DFT results

r2SCAN ΔSCF on r2SCAN+rVV10 geometries predicts that a Zr atom (in Cl2Zr; bonded to 2 Cl, and to 3 O of the surface) of the adsorbed product of the step O-H* + O-ZrCl3* → (O)2ZrCl2* + HCl (earlier: ZrCl4 binds at O-H and loses Cl as HCl) on am-InGaZnO₄ with a surface OH concentration of 6.9 per nm² (adsorbed at an areal density of 0.86/nm²) (remark: its lab check passed, but had no case like this; one small patch, and a learned potential made the glass; the surface is metastable, as it has a lower form; its calibration, in a metal, may not carry over; the product may have lower forms; less sure for a transition metal in a compound) has an EB(Zr 3d5/2) (adsorbate-free surface E_vac = 0, calibrated to one experimental line) of 185.88 eV.

HSE06 ΔSCF on r2SCAN+rVV10 geometries gives a surface Zr atom (bonded to 6 O, and to O of the adsorbate; 1.3 Å below the adsorbate-free surface's top heavy atom) beside reacted dicobalt hexacarbonyl tert-butylacetylene (rearranged) on hydroxylated monoclinic ZrO₂(1̄11) surface (4.5 bridging OH/nm²) (adsorbed at an areal density of 0.75/nm²) (remark: its lab check passed, but had no case like this; its calibration, in a metal, may not carry over; other products may be lower; less sure for a transition metal in a compound) an EB(Zr 3d5/2) (adsorbate-free surface E_vac = 0, calibrated to one experimental line) of 186.23 eV.

PBEsol ΔSCF on r2SCAN+rVV10 geometries predicts that a Zr atom (in C11H24N3Zr; bonded to 3 N and 5 C, and to O of the surface) of reacted ZrCp(NMe2)3 (turned into C11H24N3Zr (with H from the slab, on O)) on hydroxylated anatase TiO2(001), with 4.7 terminal OH per nm² (coverage 0.78 per nm²) (remark: its lab check passed, but had no case like this; the real surface's full reconstruction is left out; its calibration, in a metal, may not carry over; other products may be lower; less sure for a transition metal in a compound) has an EB(Zr 3d5/2) (adsorbate-free surface E_vac = 0, calibrated to one experimental line) of 185.62 eV.